* lanthanum tin selenide LaSnSe (P4/nmm, #129), (100)-oriented surface, 12.5-Å-thick slab: DFT-HSE06 (remark: doubtful: it includes the strain energy of another functional's geometry) surface energy 0.87 J/m²
* Mn-Co compound MnCo (Pmma, #51), (100)-oriented surface, 9.7-Å-thick slab: CHGNet 0.3.0 (machine-learned potential) surface energy 1.32 J/m²
* Ti-Ta compound TiTa8 (I4/mmm, #139), (100)-oriented surface, 9.8-Å-thick slab: DFT-r2SCAN surface energy 2.66 J/m²
* iron silicide Fe5Si (P-3m1, #164), (10-10)-oriented surface, 10.2-Å-thick slab: DFT-HSE06 (remark: doubtful: it includes the strain energy of another functional's geometry) surface energy 2.19 J/m²
* W-Mo compound W5Mo4 (I4/mmm, #139), (110)-oriented surface, 13.3-Å-thick slab: PET-OMat-S (machine-learned potential) surface energy 2.92 J/m²
* zinc telluride ZnTe (P6422, #181), (11-20)-oriented surface, 7.1-Å-thick slab: DFT-HSE06 surface energy 0.31 J/m² [experiment: ZnTe (F-43m): surface energy 0.56 J/m² ((110) face, fracture energy, fracture experiments)]
* lithium barium silver phosphide LiBa2AgP2 (P-6m2, #187), (11-20)-oriented surface, 6.7-Å-thick slab: rev-vdW-DF2 (remark: doubtful: it includes the strain energy of another functional's geometry) surface energy 0.90 J/m²
* Sr-Ca-Ir compound Sr2CaIr (Pnma, #62), (010)-oriented surface, 4.8-Å-thick slab: vdW-DF3-opt1 (remark: doubtful: it includes the strain energy of another functional's geometry) surface energy 0.57 J/m²
* Rh-Zn-Sn compound RhZnSn (F-43m, #216), (110)-oriented surface, 6.4-Å-thick slab: DFT-PBEsol surface energy 1.19 J/m²
* InGaAsSb (P2221, #17), (110)-oriented surface, 8.6-Å-thick slab: HSE12+SOC (remark: doubtful: it includes the strain energy of another functional's geometry) surface energy 0.47 J/m²
* ThRh2B2C (I4/mmm, #139), (100)-oriented surface, 5.8-Å-thick slab: DFT-PBEsol surface energy 2.47 J/m²
* CsTlTeSe2 (C2/m, #12), (001)-oriented surface, 9.0-Å-thick slab: HISS (remark: doubtful: it includes the strain energy of another functional's geometry) surface energy 0.06 J/m²